Calculated properties

gaseous Co(CO)(NO)(PF3) (name: carbonyl(nitrosyl)(trifluorophosphine)cobalt) was studied in binary-encounter-Bethe (BEB) theory on G0W0 levels//ωB97X-D3(BJ) (remark: not checked against measurements; spin-contaminated), where its total electron ionization cross section at 70 eV equals 15.3 Å², its total electron ionization cross section at 100 eV equals 16.1 Å², its total electron ionization cross section at 200 eV equals 14.6 Å², its total electron ionization cross section at 500 eV equals 9.67 Å² and its total electron ionization cross section at 1000 eV equals 6.18 Å².
Within ωB97X-D3(BJ), the ligand redistribution IrCl(CO)3(g) + Al(C2H5)3(g) → Ir(C2H5)(CO)3(g) + Al(C2H5)2Cl(g) is found to have an activation entropy at 298 K and 1 bar relative to the separated reactants on the singlet surface of -220.6 J/(mol K) and a ΔZPE‡ (singlet, relative to separated reactants) of 9.6 kJ mol⁻¹.
An O atom (bonded to 1 In, 2 Ga and 1 Zn; 3.22 Å from the defect) at interstitial H (charge -1; as a hydroxyl; nearest metals Ga at 2.4 Å, Ga at 2.4 Å, In at 2.8 Å, Ga at 2.9 Å and Ga at 3.0 Å) in amorphous phase of In-Ga-Zn-O with 1:2:1 cation stoichiometry was studied in r²SCAN (remark: not checked against measurements; a learned potential made the glass; it may ionize in a larger cell; metals trap two of the electrons, and in HSE06 such forms are almost never as stable as charge +1; includes a lasting rearrangement of the glass; without the cell's charged background, about 0.2 eV higher per unit of positive charge; with the core hole its sign may differ), where its O 1s binding energy shift in the initial-state approximation, relative to the O mean in the pristine film equals -0.29 eV and its initial-state O 1s core-level shift (CLS) from the same atom's binding energy in the pristine structure equals -0.02 eV.
Nb migration by the interstitial mechanism in Ni3Si [Pm-3m] was studied in r²SCAN, where its QTAIM charge of Nb in the ground-state configuration equals 1.30 e, its local magnetic moment on Nb in the most stable configuration equals 0 Bohr magnetons, its defect-induced volume change upon relaxation, lowest-energy state equals 27.8 Å³, its shortest Nb-Ni distance in the lowest-energy state equals 2.52 angstrom and its shortest Nb-Si distance in the lowest-energy state equals 2.66 angstrom.